[vdW-DF2] Eu3S4 [I-43d]: spin magnetic moment of Eu = 6.48 Bohr magnetons
[LDA] EuBiW2O9 [Pnma]: spin magnetic moment of Eu = 5.90 Bohr magnetons
[rev-vdW-DF2] rock-salt europium(II) selenide: spin magnetic moment of Eu = 6.75 Bohr magnetons; vs observed: ordered moment = 6.96 μB (NaCl type, for Eu, extrapolated to 0 K)
[optB88-vdW] LiEuPSe₄ [Ama2]: spin magnetic moment of Eu = 6.75 Bohr magnetons
[RPBE] europium(II) oxide (EuO) [Fm-3m]: spin magnetic moment of Eu = 6.63 Bohr magnetons; vs observed: ordered moment = 6.9 μB (rock salt, for Eu)
[HSE06] KEuSiS4 [P21]: spin magnetic moment of Eu = 6.15 Bohr magnetons
[GGA-PBE] Ba₂EuSbO₆ [Fm-3m]: spin magnetic moment of Eu = 5.94 Bohr magnetons
[rVV10] EuPO4 [P21/c]: spin magnetic moment of Eu = 6.04 Bohr magnetons